With r2SCAN+rVV10, we obtain for tricarbonyl(1,3-cyclohexadiene)ruthenium adsorbed on a full inhibitor layer of 3-hexyne (bound by hexyne → C6H9* + ½ H2; 2.8 per nm²), less one molecule per cell, on bare TiN(100) (1.78 nm² cell) a minimum O(molecule)–Ti(surface) distance of 2.27 Å, a precursor Ru height above the top non-hydrogen atom of the undisturbed layer of 0.1 Å and a q_Bader of the adsorbed molecule of -0.08 e.